Relaxed structures from a DFT study of an ordered monolayer of the carboxylic acid C12H24O3 (R-COOH → RCOO* + H*, R = 11-hydroxyundecyl, H* on a surface anion) on bare monoclinic HfO2(001)

They can include metastable forms, forms that only their symmetry keeps from distorting, and reference structures, such as a clean host or a free molecule. Many lattices were held, and may come from another functional. Learned potentials proposed many of the starting structures, and made any amorphous part.

A slab (12 C, 24 H, 8 Hf and 19 O atoms), relaxed in rev-vdW-DF2 with the first 6 atoms held:
63
Lattice="5.0895 0 0 0 5.1842 0 0 0 48" pbc="T T F"
O 4.043 3.686 1
O 1.29 1.035 1.263
Hf 2.806 4.949 1.895
Hf 0.106 2.399 2.099
O 1.55 3.67 2.667
O 3.633 1.3 2.998
O 3.936 3.966 3.574
O 0.866 1.608 4.004
Hf 2.476 2.812 4.464
Hf 4.747 0.222 4.829
O 1.25 4.188 5.281
O 3.177 1.306 5.75
O 3.606 3.849 6.157
O 0.427 0.956 6.69
Hf 2.072 4.956 7.105
Hf 4.306 2.374 7.471
O 0.866 3.53 7.905
O 2.766 1.303 8.394
O 3.187 3.955 8.79
O 5.089 1.592 9.318
Hf 1.636 2.751 9.749
Hf 3.937 0.181 10.125
O 0.48 4.206 10.554
H 1.434 0.236 10.881
O 2.133 0.974 10.893
O 3.118 3.391 11.335
O 4.373 1.578 11.89
C 3.961 2.749 12.109
H 4.607 4.536 13.044
H 1.236 2.443 13.197
C 4.441 3.486 13.334
C 0.595 2.874 13.985
H 3.589 3.506 14.044
H 1.177 3.682 14.462
H 4.703 1.039 14.591
H 2.058 0.608 14.762
C 0.28 1.804 15.03
C 1.536 1.137 15.585
H 2.242 1.916 15.933
H 4.799 2.266 15.861
H 3.016 4.129 16.431
H 0.53 4.585 16.411
C 1.26 0.168 16.734
C 2.52 4.67 17.263
H 3.245 0.258 17.586
H 0.768 0.717 17.561
H 4.012 2.478 18.071
H 1.537 2.928 18.091
C 2.263 3.699 18.415
C 3.537 3.02 18.913
H 4.271 3.788 19.222
H 1.777 4.233 19.255
H 5.089 0.877 19.672
H 2.585 1.267 19.749
C 3.308 2.043 20.066
C 4.604 1.376 20.531
H 0.216 2.151 20.893
H 2.831 2.576 20.912
H 3.647 4.767 21.285
C 4.38 0.336 21.619
O 0.48 4.769 21.931
H 1.148 0.208 22.275
H 3.976 0.815 22.534

A slab (12 C, 24 H, 8 Hf and 19 O atoms), relaxed in rev-vdW-DF2 with the first 6 atoms held:
63
Lattice="5.0895 0 0 0 5.1842 0 0 0 48" pbc="T T F"
O 4.043 3.686 1
O 1.29 1.035 1.263
Hf 2.806 4.949 1.895
Hf 0.106 2.399 2.099
O 1.55 3.67 2.667
O 3.633 1.3 2.998
O 3.943 3.971 3.565
O 0.85 1.624 4.031
Hf 2.49 2.802 4.455
Hf 4.746 0.211 4.838
O 1.278 4.211 5.25
O 3.168 1.289 5.747
O 3.627 3.818 6.132
O 0.383 0.886 6.762
Hf 2.083 4.934 7.077
Hf 4.32 2.388 7.487
O 0.922 3.451 7.833
O 2.752 1.291 8.378
O 3.219 3.956 8.742
O 4.995 1.769 9.488
Hf 1.688 2.721 9.74
Hf 3.806 0.24 10.085
O 0.574 4.368 10.429
H 1.173 5.087 10.818
O 2.241 1.173 10.889
O 3 3.714 11.295
O 4.153 0.013 12.417
C 3.543 4.093 12.424
H 1.655 2.154 13.103
H 4.121 2.313 13.351
C 3.489 3.185 13.608
C 2.091 2.671 13.976
H 1.432 3.524 14.226
H 3.961 3.704 14.457
H 0.318 0.666 14.795
H 2.841 0.859 14.865
C 2.185 1.702 15.156
C 0.843 1.155 15.639
H 0.195 1.993 15.963
H 2.696 2.202 16.003
H 4.202 4.329 16.544
H 1.631 4.498 16.465
C 1.005 0.166 16.796
C 4.776 4.82 17.355
H 1.575 0.653 17.612
H 4.149 0.485 17.69
H 3.124 2.738 18.181
H 0.53 3.005 18.181
C 4.959 3.832 18.508
C 3.64 3.253 19.016
H 2.965 4.076 19.318
H 0.399 4.329 19.345
H 1.972 1.188 19.775
H 4.487 1.457 19.879
C 3.802 2.273 20.18
C 2.468 1.678 20.633
H 1.796 2.49 20.971
H 4.294 2.79 21.027
H 3.323 5.038 21.436
C 2.623 0.648 21.744
O 1.394 5.147 22.052
H 0.752 0.625 22.37
H 3.037 1.124 22.656

A slab (12 C, 24 H, 8 Hf and 19 O atoms), relaxed in rev-vdW-DF2 with the first 6 atoms held:
63
Lattice="5.0895 0 0 0 5.1842 0 0 0 48" pbc="T T F"
O 4.043 3.686 1
O 1.29 1.035 1.263
Hf 2.806 4.949 1.895
Hf 0.106 2.399 2.099
O 1.55 3.67 2.667
O 3.633 1.3 2.998
O 3.943 3.971 3.564
O 0.851 1.623 4.03
Hf 2.491 2.8 4.455
Hf 4.747 0.21 4.838
O 1.28 4.211 5.249
O 3.168 1.287 5.747
O 3.627 3.815 6.13
O 0.383 0.885 6.762
Hf 2.083 4.932 7.077
Hf 4.319 2.387 7.487
O 0.922 3.449 7.833
O 2.751 1.29 8.38
O 3.22 3.957 8.735
O 4.996 1.767 9.49
Hf 1.688 2.714 9.741
Hf 3.807 0.236 10.085
O 0.578 4.367 10.43
H 1.177 5.087 10.818
O 2.245 1.17 10.896
O 3.013 3.702 11.269
C 3.521 4.071 12.418
O 4.144 5.165 12.434
H 0.216 2.179 13.242
H 2.781 2.301 13.317
C 3.405 3.162 13.6
C 4.788 2.685 14.077
H 0.31 3.561 14.359
H 2.902 3.717 14.414
H 1.413 0.651 14.891
H 4 0.881 14.944
C 4.656 1.716 15.25
C 0.899 1.151 15.737
H 1.564 1.978 16.054
H 4.143 2.222 16.091
H 2.596 4.287 16.616
H 0.083 4.51 16.568
C 0.73 0.164 16.894
C 2.045 4.792 17.435
H 0.179 0.662 17.716
H 2.695 0.446 17.757
H 3.691 2.713 18.264
H 1.192 2.991 18.279
C 1.861 3.815 18.597
C 3.179 3.231 19.1
H 3.858 4.052 19.4
H 1.34 4.322 19.433
H 4.848 1.169 19.858
H 2.332 1.436 19.965
C 3.017 2.253 20.265
C 4.352 1.658 20.718
H 5.023 2.469 21.056
H 2.525 2.771 21.112
H 3.497 5.016 21.52
C 4.199 0.625 21.827
O 0.34 5.124 22.128
H 0.983 0.601 22.445
H 3.788 1.1 22.742

A slab (24 C, 48 H, 24 Hf and 54 O atoms), relaxed in rev-vdW-DF2 with the first 18 atoms held:
150
Lattice="-10.179 5.1842 0 -5.0895 -5.1842 0 0 0 48" pbc="T T F"
O -11.226 -1.498 1
O -6.136 -1.498 1
O -11.226 3.686 1
O -13.978 1.035 1.263
O -8.889 1.035 1.263
O -3.799 1.035 1.263
Hf -12.462 -0.235 1.895
Hf -7.373 -0.235 1.895
Hf -2.283 -0.235 1.895
Hf -4.983 -2.785 2.099
Hf -10.072 2.399 2.099
Hf -4.983 2.399 2.099
O -8.629 -1.515 2.667
O -3.539 -1.515 2.667
O -8.629 3.67 2.667
O -6.546 -3.885 2.998
O -11.635 1.299 2.998
O -6.546 1.299 2.998
O -11.337 -1.216 3.558
O -6.24 -1.235 3.584
O -11.345 3.97 3.59
O -4.207 -3.615 3.988
O -9.3 1.598 3.962
O -4.196 1.569 3.989
Hf -7.707 2.812 4.447
Hf -7.701 -2.384 4.478
Hf -2.611 -2.403 4.471
Hf -5.439 -4.961 4.848
Hf -10.526 0.244 4.808
Hf -5.409 0.202 4.819
O -8.943 -0.999 5.264
O -8.975 4.14 5.341
O -3.889 -1.111 5.367
O -6.957 1.296 5.678
O -7.006 -3.907 5.763
O -12.097 1.291 5.754
O -11.673 -1.329 6.101
O -6.597 -1.366 6.193
O -1.483 -1.344 6.176
O -9.696 1.071 6.588
O -4.623 -4.147 6.697
O -4.619 0.968 6.655
Hf -8.1 -0.162 7.048
Hf -3.048 -0.303 7.125
Hf -13.2 -0.242 7.109
Hf -5.81 2.428 7.4
Hf -5.909 -2.843 7.544
Hf -10.924 2.408 7.542
O -9.337 -1.496 7.897
O -9.345 3.66 8.115
O -4.495 -1.407 8.183
O -7.366 1.362 8.237
O -7.488 -3.929 8.357
O -12.51 1.26 8.411
O -11.964 -1.302 8.676
O -1.922 -1.358 8.776
O -6.981 -1.251 8.883
O -9.991 1.477 9.196
O -4.992 1.687 9.294
O -5.136 -3.709 9.397
Hf -8.326 2.575 9.672
Hf -8.657 -2.145 9.806
Hf -3.422 -2.611 9.898
Hf -5.573 -0.109 9.879
Hf -11.312 0.169 10.037
Hf -1.685 0.343 10.116
O -3.663 -0.605 10.482
O -9.751 -0.855 10.773
O -7.171 1.11 10.76
O -7.634 -3.341 11.021
O -12.767 -1.065 10.989
O -12.294 1.622 11.005
O -9.571 2.555 11.506
H -7.49 0.816 11.635
O -10.881 4.376 11.553
O -6.052 -0.996 11.731
O -4.625 -2.744 11.795
H -13.222 -0.775 11.796
C -10.41 3.297 12.09
C -5.561 -2.053 12.29
H -8.727 -1.26 12.946
H -6.674 -3.428 13.403
H -11.665 2.215 13.352
H -2.826 -0.367 13.51
C -10.814 2.911 13.487
C -6.137 -2.485 13.612
H -11.126 -0.237 13.809
H -9.983 2.307 13.885
C -8.541 -1.533 13.998
H -8.922 -2.566 14.119
H -5.272 -2.759 14.24
H -6.672 -0.466 14.162
H -0.425 -0.23 14.213
C -7.048 -1.489 14.332
C -11.192 4.048 14.444
C -2.507 -0.813 14.472
H -3.066 -1.766 14.56
C -10.823 -0.575 14.819
H -8.921 0.446 14.773
H -4.807 0.648 14.787
H -11.214 -1.606 14.931
C -9.298 -0.586 14.931
H -13.317 0.791 14.92
H -6.943 -1.666 15.418
H -2.422 1.088 15.525
H -10.886 3.743 15.462
C -2.902 0.098 15.636
C -4.413 0.259 15.747
H -11.002 1.345 15.793
H -4.862 -0.743 15.871
C -11.431 0.33 15.894
C -12.954 0.438 15.908
H -9.029 -0.831 15.98
H -6.82 1.512 15.97
H -13.398 -0.566 16.056
H -5.232 -3.423 16.204
H -2.509 -0.323 16.583
H -4.495 2.181 16.747
H -2.863 -2.782 16.811
H -11.093 -0.029 16.886
C -4.896 1.158 16.885
C -6.422 1.208 16.959
C -13.439 1.388 17.008
H -8.854 2.417 16.989
H -6.81 0.19 17.148
C -4.777 -3.719 17.167
H -5.177 -4.723 17.397
H -7.198 -2.507 17.429
H -4.491 0.79 17.848
H -6.585 3.171 17.861
H -10.959 3.397 17.869
H -4.851 -1.722 18.022
H -12.992 1.077 17.973
C -6.978 2.149 18.026
C -8.507 2.188 18.017
H -8.895 1.177 18.247
C -5.214 -2.739 18.258
C -6.723 -2.701 18.412
H -8.733 4.22 18.742
H -7.086 -3.679 18.778
C -10.633 3.232 18.91
H -6.621 1.829 19.023
C -9.111 3.21 18.981
H -4.761 -3.021 19.225
H -11.049 2.254 19.225
O -7.067 -1.649 19.338
H -8.003 -1.758 19.586
O -1.053 -0.882 19.658
H -8.791 2.988 20.017
H -11.026 4.175 20.602

A slab (24 C, 48 H, 24 Hf and 54 O atoms), relaxed in rev-vdW-DF2 with the first 18 atoms held:
150
Lattice="-10.179 5.1842 0 -5.0895 -5.1842 0 0 0 48" pbc="T T F"
O -11.226 -1.498 1
O -6.136 -1.498 1
O -11.226 3.686 1
O -13.978 1.035 1.263
O -8.889 1.035 1.263
O -3.799 1.035 1.263
Hf -12.462 -0.235 1.895
Hf -7.373 -0.235 1.895
Hf -2.283 -0.235 1.895
Hf -4.983 -2.785 2.099
Hf -10.072 2.399 2.099
Hf -4.983 2.399 2.099
O -8.629 -1.515 2.667
O -3.539 -1.515 2.667
O -8.629 3.67 2.667
O -6.546 -3.885 2.998
O -11.635 1.299 2.998
O -6.546 1.299 2.998
O -11.329 -1.216 3.562
O -6.247 -1.217 3.584
O -11.335 3.964 3.584
O -4.226 -3.584 4.009
O -9.306 1.597 3.989
O -4.23 1.616 4.015
Hf -7.707 -2.372 4.476
Hf -2.607 -2.39 4.467
Hf -7.69 2.796 4.451
Hf -5.439 -4.965 4.839
Hf -10.515 0.221 4.824
Hf -5.426 0.217 4.826
O -8.928 -0.999 5.308
O -3.83 -0.996 5.269
O -8.942 4.16 5.288
O -7.011 -3.891 5.745
O -12.099 1.274 5.73
O -6.993 1.273 5.698
O -11.644 -1.367 6.121
O -6.579 -1.358 6.188
O -1.483 -1.363 6.187
O -4.679 -4.228 6.707
O -4.674 0.936 6.736
O -9.736 1 6.673
Hf -3.043 -0.284 7.103
Hf -13.182 -0.224 7.055
Hf -8.07 -0.167 7.104
Hf -5.91 -2.831 7.49
Hf -10.909 2.395 7.536
Hf -5.8 2.43 7.493
O -4.247 -1.716 7.865
O -9.283 -1.549 7.978
O -9.352 3.652 7.998
O -7.44 1.438 8.255
O -7.467 -3.918 8.358
O -12.489 1.278 8.364
O -12.035 -1.194 8.672
O -1.927 -1.286 8.862
O -6.904 -1.163 8.894
O -10.087 1.606 9.353
O -5.142 -3.642 9.466
O -5.152 1.785 9.497
Hf -3.435 -2.562 9.714
Hf -8.372 2.718 9.654
Hf -8.586 -2.171 9.906
Hf -11.376 0.194 10.08
Hf -1.506 0.333 10.083
Hf -5.899 0.073 10.26
O -4.259 -0.97 10.549
O -9.911 3.993 10.711
O -9.694 -0.75 10.761
O -7.875 -3.706 10.942
H -8.508 0.438 10.934
O -7.775 1.132 10.858
O -12.522 1.545 10.988
O -12.389 -1.39 11.184
O -7.09 -1.32 11.506
H -6.812 3.26 11.836
C -10.473 3.87 11.878
O -1.294 -0.557 12.099
H -9.478 2.065 12.373
O -5.868 0.17 12.533
C -6.717 -0.772 12.625
C -9.991 2.889 12.897
H -7.451 -3.245 13.033
H -10.79 0.304 13.236
H -12.071 2.455 13.313
H -9.191 3.403 13.466
H -8.389 -0.964 13.847
C -11.1 2.357 13.824
C -7.323 -1.266 13.898
C -7.25 -2.799 14.018
H -3.315 -0.114 14.076
C -10.879 0.886 14.176
H -6.222 -3.093 14.302
H -6.796 3.442 14.297
H -12.975 0.499 14.519
H -9.273 -3.047 14.719
H -9.914 0.759 14.704
H -11.157 2.968 14.741
H -6.864 -0.745 14.751
C -8.254 -3.364 15.019
C -12.007 0.3 15.022
H -4.249 -2.232 15.149
C -3.122 0.295 15.085
C -11.86 -1.202 15.268
H -2.1 -0.032 15.357
H -7.838 1.398 15.42
H -10.86 -1.411 15.694
H -5.144 0.045 15.791
H -8.846 3.669 15.802
H -8.077 -2.941 16.028
H -12.057 0.829 15.994
C -4.127 -0.284 16.077
H -5.133 -4.364 16.241
C -4.084 -1.808 16.16
C -7.842 3.415 16.198
C -7.744 1.904 16.401
H -3.071 -2.134 16.46
H -8.801 -0.651 16.584
H -6.124 -2.112 16.821
H -6.741 1.645 16.788
H -9.809 1.64 16.992
C -5.102 -2.398 17.135
H -3.948 0.14 17.085
C -5.002 -3.917 17.247
H -11.219 3.925 17.19
H -7.773 3.918 17.18
C -8.802 1.366 17.364
H -9.886 -2.664 17.618
C -8.738 -0.148 17.568
H -14.16 1.001 17.577
H -1.951 0.973 17.918
H -7.753 -0.42 17.993
H -4.956 -1.948 18.137
H -10.843 -0.377 18.051
C -6.021 -4.534 18.205
C -0.87 -0.878 18.214
H -8.673 1.87 18.341
C -9.862 -0.673 18.466
H -10.031 3.983 18.505
C -9.84 -2.19 18.611
H -2.906 -1.173 18.901
O -12.12 2.229 19.012
H -8.895 -2.52 19.089
C -1.889 -1.521 19.144
H -11.215 1.882 19.12
H -5.846 -4.143 19.226
O -5.887 2.473 19.323
H -9.782 -0.21 19.47
H -1.684 -1.237 20.195
H -5.883 2.848 20.223

A slab (24 C, 48 H, 24 Hf and 54 O atoms), relaxed in rev-vdW-DF2 with the first 18 atoms held:
150
Lattice="-10.179 5.1842 0 -5.0895 -5.1842 0 0 0 48" pbc="T T F"
O -11.226 -1.498 1
O -6.136 -1.498 1
O -11.226 3.686 1
O -13.978 1.035 1.263
O -8.889 1.035 1.263
O -3.799 1.035 1.263
Hf -12.462 -0.235 1.895
Hf -7.373 -0.235 1.895
Hf -2.283 -0.235 1.895
Hf -4.983 -2.785 2.099
Hf -10.072 2.399 2.099
Hf -4.983 2.399 2.099
O -8.629 -1.515 2.667
O -3.539 -1.515 2.667
O -8.629 3.67 2.667
O -6.546 -3.885 2.998
O -11.635 1.299 2.998
O -6.546 1.299 2.998
O -11.336 -1.225 3.587
O -6.235 -1.207 3.552
O -11.335 3.963 3.574
O -4.229 -3.57 4.005
O -9.306 1.59 3.997
O -4.221 1.602 4.004
Hf -7.684 -2.386 4.446
Hf -2.619 -2.369 4.465
Hf -7.695 2.792 4.473
Hf -5.42 -4.971 4.824
Hf -10.52 0.217 4.83
Hf -5.434 0.223 4.835
O -8.944 -1.032 5.285
O -3.835 -0.978 5.285
O -8.918 4.18 5.262
O -6.994 -3.897 5.746
O -12.097 1.289 5.739
O -7.02 1.272 5.76
O -6.555 -1.367 6.078
O -11.664 -1.375 6.205
O -1.491 -1.355 6.157
O -4.644 -4.245 6.673
O -9.749 0.97 6.673
O -4.663 1.001 6.729
Hf -8.088 -0.23 7.039
Hf -13.202 -0.255 7.099
Hf -2.997 -0.2 7.101
Hf -5.826 -2.802 7.46
Hf -11.006 2.348 7.457
Hf -5.858 2.385 7.597
O -4.211 -1.589 7.907
O -9.353 3.512 7.856
O -9.392 -1.509 7.994
O -7.41 -3.872 8.393
O -12.545 1.29 8.359
O -7.454 1.25 8.428
O -6.896 -1.279 8.579
O -1.851 -1.216 8.838
O -12.141 -1.236 8.883
O -5.041 -3.549 9.324
O -10.208 1.553 9.356
O -5.088 1.686 9.477
Hf -8.427 -2.434 9.613
Hf -8.612 2.736 9.674
Hf -3.576 -2.205 9.852
Hf -6.472 0.094 10.094
Hf -11.66 0.427 10.133
Hf -0.936 0.108 10.167
O -9.504 4.216 10.56
O -4.944 -1.001 10.659
O -8.084 -0.903 10.814
O -7.35 -3.598 11.001
O -13.002 1.483 10.974
O -7.381 1.779 11.105
O -2.318 -1.143 11.366
O -11.062 -1.215 11.484
H -6.746 2.455 11.47
H -7.142 -3.22 11.875
O -10.441 0.814 12.036
C -10.453 -0.418 12.327
C -1.796 -0.888 12.534
O -0.876 -0.024 12.559
H -4.284 -1.77 12.832
H -9.615 -2.008 13.466
C -9.91 -0.955 13.609
H -12.217 2.496 13.563
C -2.319 -1.628 13.721
H -7.609 3.558 13.65
H -6.32 -2.755 13.844
C -3.848 -1.525 13.813
H -9.016 -0.365 13.866
H -4.137 -0.475 14.016
H -1.815 -1.261 14.629
H -6.718 2.353 14.597
C -7.077 3.401 14.608
H -4.106 -3.478 14.692
C -10.97 -0.834 14.726
C -5.978 -2.416 14.841
H -11.327 0.211 14.754
C -4.451 -2.44 14.87
H -9.744 2.585 14.865
H -6.339 -1.374 14.954
H -3.42 1.421 15.006
H -10.464 -1.009 15.692
H -13.566 -0.554 15.694
H -6.24 -4.331 15.798
C -9.211 2.604 15.834
C -8.057 3.608 15.766
C -8.13 -3.285 15.93
C -6.602 -3.292 15.92
H -8.491 -2.238 15.907
H -4.094 -2.153 15.879
H -8.803 1.583 15.981
H -11.856 1.798 16.182
H -5.367 0.192 16.405
H -7.502 3.579 16.725
H -5.643 1.89 16.825
H -10.613 3.945 16.783
H -6.233 -2.957 16.909
C -10.19 2.937 16.966
C -11.336 1.94 17.148
C -5.118 0.972 17.151
C -3.607 1.203 17.165
H -3.104 0.225 17.296
H -10.924 0.948 17.419
H -13.912 1.072 17.429
H -2.625 -1.843 17.887
H -6.858 -1.117 17.933
H -9.629 3.021 17.919
H -7.745 0.415 18.013
H -8.437 -3.381 18.054
C -12.363 2.374 18.197
C -13.488 1.356 18.411
C -6.965 -0.185 18.518
C -5.625 0.55 18.535
H -5.935 -4.705 18.594
H -4.889 -2.418 18.844
H -13.064 0.427 18.838
H -4.872 -0.111 19.004
H -5.684 1.444 19.184
H -11.855 2.572 19.16
C -4.433 -3.311 19.313
C -5.522 -4.353 19.561
O -8.373 -1.639 19.826
C -7.416 -0.555 19.922
H -7.118 -3.225 19.954
H -10.177 5.135 20.066
H -4.026 -2.98 20.286
O -6.568 -3.892 20.421
H -7.877 0.314 20.427
H -6.549 -0.886 20.525
H -8.766 -1.785 20.707

A slab (24 C, 48 H, 24 Hf and 54 O atoms), relaxed in rev-vdW-DF2 with the first 18 atoms held:
150
Lattice="-10.179 5.1842 0 -5.0895 -5.1842 0 0 0 48" pbc="T T F"
O -11.226 -1.498 1
O -6.136 -1.498 1
O -11.226 3.686 1
O -13.978 1.035 1.263
O -8.889 1.035 1.263
O -3.799 1.035 1.263
Hf -12.462 -0.235 1.895
Hf -7.373 -0.235 1.895
Hf -2.283 -0.235 1.895
Hf -4.983 -2.785 2.099
Hf -10.072 2.399 2.099
Hf -4.983 2.399 2.099
O -8.629 -1.515 2.667
O -3.539 -1.515 2.667
O -8.629 3.67 2.667
O -6.546 -3.885 2.998
O -11.635 1.299 2.998
O -6.546 1.299 2.998
O -11.323 -1.225 3.57
O -6.247 -1.217 3.589
O -11.336 3.976 3.569
O -4.236 -3.561 4.009
O -9.308 1.601 4.011
O -4.222 1.596 4
Hf -7.696 -2.395 4.47
Hf -2.618 -2.369 4.454
Hf -7.689 2.8 4.462
Hf -5.447 -4.948 4.827
Hf -10.509 0.205 4.83
Hf -5.422 0.215 4.84
O -8.907 4.227 5.228
O -8.93 -1.036 5.307
O -3.844 -1.009 5.299
O -7.015 -3.895 5.736
O -12.084 1.3 5.727
O -6.99 1.284 5.744
O -1.483 -1.339 6.133
O -11.654 -1.36 6.154
O -6.558 -1.364 6.202
O -4.682 -4.226 6.725
O -9.761 0.93 6.697
O -4.631 0.965 6.707
Hf -8.103 -0.258 7.111
Hf -13.213 -0.237 7.054
Hf -2.996 -0.237 7.122
Hf -10.982 2.379 7.42
Hf -5.833 2.365 7.499
Hf -5.83 -2.776 7.56
O -9.325 3.506 7.778
O -4.161 -1.676 7.959
O -9.375 -1.556 8.012
O -12.518 1.287 8.346
O -7.329 -3.939 8.387
O -7.41 1.27 8.358
O -12.103 -1.287 8.765
O -1.824 -1.279 8.804
O -7.004 -1.233 8.857
O -10.182 1.626 9.329
O -5.064 1.618 9.368
O -5.063 -3.481 9.543
Hf -8.539 2.703 9.625
Hf -3.304 -2.517 9.818
Hf -8.614 -2.32 9.917
Hf -11.291 0.13 9.97
Hf -1.267 0.263 10.124
Hf -6.316 0.27 10.161
O -9.495 4.311 10.51
O -4.491 -0.889 10.563
O -9.966 -1.081 10.763
H -13.986 -0.173 10.911
O -12.745 1.046 10.928
O -2.789 1.257 10.902
O -7.577 1.63 10.922
H -3.905 -0.181 10.96
O -2.02 -1.477 11.364
O -7.34 -1.269 11.409
O -0.897 0.07 12.436
C -1.578 -0.985 12.507
O -6.109 0.154 12.518
C -7.038 -0.694 12.554
H -11.956 1.58 12.86
H -8.197 -3.048 13.079
H -8.868 -0.611 13.525
C -1.962 -1.656 13.784
H -3.06 -1.525 13.85
C -7.861 -1.017 13.756
H -12.721 -0.629 13.87
C -11.833 2.022 13.859
C -7.98 -2.522 14.024
H -10.783 1.871 14.169
H -4.223 0.328 14.305
H -7.001 -2.909 14.365
H -3.65 -3.649 14.491
H -1.519 -1.097 14.622
H -7.463 -0.465 14.621
H -10.041 -2.504 14.68
C -12.792 1.318 14.819
C -12.621 -0.199 14.886
C -9.06 -2.864 15.049
H -8.578 2.356 14.972
H -11.601 -0.453 15.232
C -4.033 0.814 15.281
H -5.216 -1.647 15.416
H -9.578 4.62 15.452
H -3.038 0.465 15.619
H -12.699 1.745 15.838
C -8.566 4.353 15.817
H -6.09 0.657 15.937
H -8.866 -2.34 16.003
C -8.469 2.835 15.966
H -9.607 0.267 16.167
C -5.087 0.332 16.275
H -7.462 2.558 16.33
C -5.052 -1.19 16.413
H -6.09 -3.735 16.491
H -10.532 2.573 16.572
H -4.036 -1.506 16.72
H -13.57 -0.365 16.818
C -9.522 2.29 16.929
H -7.089 -1.496 17.085
C -9.47 0.779 17.14
H -10.704 -1.714 17.319
H -4.939 0.805 17.264
C -6.064 -1.774 17.396
C -5.956 -3.296 17.499
H -1.921 -0.673 17.47
H -8.464 0.493 17.501
H -4.927 -3.566 17.807
H -11.529 0.639 17.782
H -9.408 2.793 17.91
C -10.536 0.292 18.124
H -7.989 -3.631 18.157
C -10.554 -1.227 18.298
H -5.919 -1.318 18.395
C -6.965 -3.928 18.456
C -1.78 -0.269 18.489
H -9.581 -1.584 18.684
H -0.771 -0.584 18.811
H -7.547 3.843 18.858
H -3.829 -0.571 19.107
H -10.379 0.783 19.104
C -11.654 -1.69 19.235
O -2.695 -2.334 19.287
O -6.534 2.054 19.292
C -2.814 -0.902 19.402
H -6.816 -3.519 19.475
H -3.39 -2.747 19.832
H -7.282 1.749 19.837
H -11.506 -1.259 20.245
H -2.646 -0.583 20.45
